Formula; Space group; Method; Mean atomic volume [Å³/atom]
Ni2RuMo; Pmm2; r²SCAN; 12.4